c-boron nitride, V_N–V_B complex, charge +1, spin 1/2, about Cs symmetry, nucleus: B with 4 N at 1.47 to 1.60 Å, 3.06 Å from the atom with the most spin, mean of 2 alike by DFT-HSE06 -> ¹¹B quadrupolar coupling constant CQ -1.37 MHz, EFG asymmetry parameter η 0.56, atomic spin population (Voronoi partitioning) -0.003 electrons, s-orbital spin population in the atom's PAW sphere -0.001 electrons, Np↑ − Np↓ in the atom's PAW sphere -0.002 electrons